First-principles data

According to PET-OMAD-S (machine-learned potential), CuNb2OS5 (P1, #1) has a frequency of the lowest Γ-point optical mode (negative values denote imaginary frequencies) of 79.33 1/cm.
According to DFT-PBEsol, MgCdZn2TeSe3 (Cm) (+1.5% shear strain between [010] and [001]) has a frequency of the lowest Γ-point optical mode (negative values denote imaginary frequencies) of 52.26 1/cm.
According to PET-OMat-S (machine-learned potential), NiAs-type STi (applied [11-20]–[1-100] shear of +1.5%) has a frequency of the lowest Γ-point optical mode (negative values denote imaginary frequencies) of 225.1 1/cm.
According to DFT-r2SCAN, NaICl6 (R-3) has a frequency of the lowest Γ-point optical mode (negative values denote imaginary frequencies) of 71.58 1/cm, a mean high-frequency relative permittivity of 3.617, a direction-averaged n(0) of 1.902 and a birefringence (n_e − n_o) of -0.029.
According to DFT-PBEsol, BaCdOTe (P6_3mc, #186) has a frequency of the lowest Γ-point optical mode (negative values denote imaginary frequencies) of 34.01 1/cm, a mean high-frequency relative permittivity of 6.255, an average lattice thermal conductivity at 300 K of 2.295 W/(m K), a κ_lat ⊥ c at 300 K of 2.823 W/(m K), a κ_L along the c axis at 300 K of 1.239 W/(m K) and an average κ_L at 300 K (isotopically pure) of 2.312 W/(m K).
According to DFT-PBEsol, SrTiNb2O8 (C2/m) has a frequency of the lowest Γ-point optical mode (negative values denote imaginary frequencies) of 59.98 1/cm, a mean high-frequency relative permittivity of 4.166 and a direction-averaged n(0) of 2.041.
According to rVV10, SSeV (P3m1, #156) has a frequency of the lowest Γ-point optical mode (negative values denote imaginary frequencies) of 15.47 1/cm.
According to PET-OMat-S (machine-learned potential), LiTe2V (P6_3/mmc, #194) has a frequency of the lowest Γ-point optical mode (negative values denote imaginary frequencies) of 34.12 1/cm.
According to DFT-PBEsol, MoCr7 (I4/mmm) has a frequency of the lowest Γ-point optical mode (negative values denote imaginary frequencies) of 173.9 1/cm.
According to PET-OMat-S (machine-learned potential), B8CaNb2Zr (Immm, #71) has a frequency of the lowest Γ-point optical mode (negative values denote imaginary frequencies) of 196.6 1/cm.
At the DFT-r2SCAN level, CdHg3Zn4Se8 (P3m1) shows a frequency of the lowest Γ-point optical mode (negative values denote imaginary frequencies) of 14.35 1/cm.
According to DFT-PBEsol, Ag2MgSe4Ti (I-4, #82) (applied [110]–[001] shear of +0.75%) has a frequency of the lowest Γ-point optical mode (negative values denote imaginary frequencies) of 22.76 1/cm, a mean high-frequency relative permittivity of 8.849 and a direction-averaged n(0) of 2.975.
According to SevenNet-l3i5 (machine-learned potential), C-type O3Y2 has a frequency of the lowest Γ-point optical mode (negative values denote imaginary frequencies) of 104.4 1/cm.
At the PET-OMat-S+D3(BJ) (machine-learned potential) level, GaN4Sc3 (I4/mmm, #139) (at 10 GPa) shows a frequency of the lowest Γ-point optical mode (negative values denote imaginary frequencies) of 139.5 1/cm.
According to SevenNet-0+D3(BJ) (machine-learned potential), FNSiSnSr6 (F-43m, #216) has a frequency of the lowest Γ-point optical mode (negative values denote imaginary frequencies) of -34.65 1/cm.
According to Stillinger-Weber (force field), Cd2SeTe2Zn (P3m1, #156) has a frequency of the lowest Γ-point optical mode (negative values denote imaginary frequencies) of 48.63 1/cm.
Measurements on ZnS (phase not stated) at ambient pressure find an electronic permittivity of 5.13 (square of refractive index). Measurements on ZnS (wurtzite, P63mc) at ambient pressure find a size of the birefringence of 0.004 (single crystal, at 1400 nm). Measurements on ZnS (β, F-43m) at ambient pressure find a refractive index of 2.3 (300 K). At the DFT-PBEsol level, 6H-ZnS (P63mc) (at 3 GPa) shows a frequency of the lowest Γ-point optical mode (negative values denote imaginary frequencies) of 40.95 1/cm, a mean high-frequency relative permittivity of 6.077, a direction-averaged n(0) of 2.465 and a birefringence (n_e − n_o) of 0.011.
At the DFT-HSE06 level, MgO2 (Pa-3, #205) (+1.5% uniaxial strain parallel to [001]) shows a frequency of the lowest Γ-point optical mode (negative values denote imaginary frequencies) of 224.8 1/cm.
According to optPBE-vdW, Nb2O7Pb2 (C2/m, #12) (remark: doubtful: it relaxed to a cell whose proportions differ from the given one's by over 8%) has a frequency of the lowest Γ-point optical mode (negative values denote imaginary frequencies) of -42.58 1/cm.
At the DFT-r2SCAN level, AgAuZr (I4mm, #107) shows a frequency of the lowest Γ-point optical mode (negative values denote imaginary frequencies) of 108.5 1/cm.
At the rVV10 level, Ge2MnSe4 (R-3m, #166) (at 3 GPa) shows a frequency of the lowest Γ-point optical mode (negative values denote imaginary frequencies) of 41.43 1/cm.
According to HSEsol, Cu3Ga (Pm-3m, #221) has a frequency of the lowest Γ-point optical mode (negative values denote imaginary frequencies) of 157.5 1/cm.
According to DFT-r2SCAN, Ir3Cu (R-3m) has a frequency of the lowest Γ-point optical mode (negative values denote imaginary frequencies) of 76.07 1/cm.
At the DFT-PBEsol level, C3GeSi4 (P-43m, #215) (+1.6% isotropic strain within the (001) plane) shows a frequency of the lowest Γ-point optical mode (negative values denote imaginary frequencies) of 196.7 1/cm.
According to DFT-HSE06, HfAu2Mg (P4/mmm) has a frequency of the lowest Γ-point optical mode (negative values denote imaginary frequencies) of 64.63 1/cm.
According to DFT-r2SCAN, CdGaInSe2Te2 (C2, #5) has a frequency of the lowest Γ-point optical mode (negative values denote imaginary frequencies) of 49.31 1/cm, a mean high-frequency relative permittivity of 7.372 and a direction-averaged n(0) of 2.715.
According to DFT-PBEsol, O2Sr (Cmcm, #63) has a frequency of the lowest Γ-point optical mode (negative values denote imaginary frequencies) of 100.7 1/cm.
At the DFT (LDA) level, Pb3SnSTe3 (R3m) shows a frequency of the lowest Γ-point optical mode (negative values denote imaginary frequencies) of 24.44 1/cm.
At the PET-OMat-S (machine-learned potential) level, Ta3Ni2 (I4/mmm) shows a frequency of the lowest Γ-point optical mode (negative values denote imaginary frequencies) of 93.83 1/cm.
At the PBEsol+D3(BJ) level, Mg6SnO8 (Fm-3m) shows a frequency of the lowest Γ-point optical mode (negative values denote imaginary frequencies) of 186.3 1/cm, a mean high-frequency relative permittivity of 3.237, a direction-averaged n(0) of 1.799 and a birefringence (n_e − n_o) of 0.000.
At the r²SCAN+D3(BJ) level, Zr2PtS6 (P-3m1) (+2% uniaxial strain along [1-100]) shows a frequency of the lowest Γ-point optical mode (negative values denote imaginary frequencies) of 26.78 1/cm.
At the Stillinger-Weber (force field) level, Cd4Hg2S3Se3 (P3m1, #156) shows a frequency of the lowest Γ-point optical mode (negative values denote imaginary frequencies) of 31.29 1/cm.